First-principles data

Au5Ag (Cmmm, #65), ε_[010] = +1%, uniaxial | hybrid DFT (HSE06) | calculated band gap: 0.00 eV
mercury titanate (R-3, #148) | vdW-DF3-opt2 | calculated band gap: 1.50 eV
Pd2Ge (I4/mmm) | r²SCAN+SOC | calculated band gap: 0.00 eV
SnCl3Br (Pmn2_1, #31), at p = 4.5 GPa | r²SCAN+D3(BJ) | calculated band gap: 2.82 eV
CaZnP (C2/m, #12), ε = +3% along [010], all other strain components zero | GW (G0W0@r²SCAN) | calculated band gap: 1.20 eV
Cd2SnGeP4 (I-4, #82) | OFR2 | calculated band gap: 0.76 eV
Ba3HfTi2O9 (P-3m1, #164) | hybrid DFT (HSE06) | calculated band gap: 3.67 eV
PbSi4C5 (I-4, #82) | HSEsol | calculated band gap: 2.72 eV
lonsdaleite (C) (P63/mmc) | hybrid DFT (HSE06) | calculated band gap: 4.39 eV [lab value: C (phase not stated): band gap = 5.5 eV (indirect)]
ErSeF (P4/nmm, #129), keeping the ErSF lattice | HSE12s | calculated band gap: 0.00 eV
scandium(III) selenide (P-3m1, #164), keeping the Sc2S3 lattice | HSE06+D3(BJ) | calculated band gap: 1.24 eV [lab value: unstrained Sc2Se3 (Fddd): band gap = 2.13 eV]
Sr2LaTaO6 (R-3, #148), keeping the Ba2LaTaO6 lattice | vdW-DF-C09 | calculated band gap: 3.55 eV